{"formula": "Ag8In3", "sg": "P2_1/m, #11", "xc": "r²SCAN", "magnetic moment per atom [μ_B/atom]": 0.00}
{"formula": "triclinic Sr2V2O7", "xc": "r²SCAN", "magnetic moment per atom [μ_B/atom]": 0.00}
{"formula": "Cu2GaAlTe4", "sg": "I-4", "xc": "HSE06+D3", "magnetic moment per atom [μ_B/atom]": 0.00}
{"formula": "Rh7In", "sg": "Fm-3m, #225", "xc": "r²SCAN", "magnetic moment per atom [μ_B/atom]": 0.00}
{"formula": "Ca2CdP2", "sg": "Cmc2_1, #36", "xc": "HSE06+D3", "magnetic moment per atom [μ_B/atom]": 0.00}
{"formula": "Na3Co(CO3)(PO4)", "sg": "P2_1/m, #11", "xc": "r2SCAN+U", "magnetic moment per atom [μ_B/atom]": 0.00}
{"formula": "NiRhBi2", "sg": "P-3m1", "xc": "r²SCAN", "magnetic moment per atom [μ_B/atom]": 0.00}
{"formula": "Ca7LaAg16Te16", "sg": "P-3m1", "xc": "HSEsol", "magnetic moment per atom [μ_B/atom]": 0.01}
{"formula": "PdBe3Cd4Sn8P16", "sg": "I-4, #82", "xc": "r²SCAN", "magnetic moment per atom [μ_B/atom]": 0.00}
{"formula": "AgMg2GaTe4", "sg": "I-42m", "xc": "HSE", "magnetic moment per atom [μ_B/atom]": 0.00}
{"formula": "Zr4N5", "sg": "I4/m", "xc": "r²SCAN", "magnetic moment per atom [μ_B/atom]": 0.00}
{"formula": "NiSc8Al7F48", "sg": "R-3, #148", "xc": "r²SCAN", "remark": "the magnetic order is undecided", "magnetic moment per atom [μ_B/atom]": 0.05}
{"formula": "Ba4AlSi3", "sg": "Pmm2", "xc": "revTPSS", "magnetic moment per atom [μ_B/atom]": 0.00}
{"formula": "ZnP2", "sg": "C2/c, #15", "xc": "r2SCAN+rVV10", "magnetic moment per atom [μ_B/atom]": 0.00}
{"formula": "Mg2HfSn(SO4)6", "sg": "R3, #146", "xc": "r²SCAN", "magnetic moment per atom [μ_B/atom]": 0.00}
{"formula": "half-Heusler LiMgBi", "xc": "r2SCAN+rVV10", "magnetic moment per atom [μ_B/atom]": 0.00}
{"formula": "Th5Al6", "sg": "Cmmm, #65", "xc": "r²SCAN", "remark": "the magnetic order is undecided", "magnetic moment per atom [μ_B/atom]": 0.00}
{"formula": "CuGa(SO4)2", "sg": "C2/m, #12", "xc": "HSE", "magnetic moment per atom [μ_B/atom]": 0.00}
{"formula": "Lu2GeTe", "sg": "R-3m", "xc": "r2SCAN+rVV10", "magnetic moment per atom [μ_B/atom]": 0.00}
{"formula": "Pd7Au5", "sg": "C2/m, #12", "xc": "r²SCAN", "magnetic moment per atom [μ_B/atom]": 0.00}
{"formula": "Pt6CuSn", "sg": "Fm-3m", "xc": "r²SCAN", "magnetic moment per atom [μ_B/atom]": 0.00}
{"formula": "Sc2NbC2", "sg": "C2/c, #15", "xc": "r²SCAN", "magnetic moment per atom [μ_B/atom]": 0.00}
{"formula": "MnPt5", "sg": "Cmmm, #65", "xc": "r²SCAN", "remark": "the magnetic order is undecided", "magnetic moment per atom [μ_B/atom]": 0.00}
{"formula": "Mg15BeB144N16", "sg": "R3m, #160", "xc": "r²SCAN", "magnetic moment per atom [μ_B/atom]": 0.00}